Calculated properties

According to HSE06 hybrid DFT, O vacancy near the amorphous Al2O3/amorphous SiO2 interface (a-Al2O3 side of interface 1, d = 2.6 Å) (remark: one site in one model; one charge is only metastable; the glass itself may hold the carrier; includes a wider rearrangement of the stack; this method missed its lab check) has a thermodynamic transition level ε(0/-1) relative to the valence band maximum of amorphous Al2O3 of 5.46 eV.